Calculated properties

Compound; Symmetry; Method; Orientationally averaged effective hole mass (harmonic average) [mₑ]
In2S2Te; I41md; r2SCAN meta-GGA; 2.206
In2GaSe3; C2/m; PBE+D3(BJ); 0.248